| Crystal | Symmetry | Functional | Remark | Mixing enthalpy with respect to I4/mmm V3Cr2 and I4/mmm V3Mo2 [meV per atom] |
|---|---|---|---|---|
| MoCrV3 | Cmcm | vdW-DF-cx | doubtful: it includes the strain energy of another functional's geometry | 21.34 |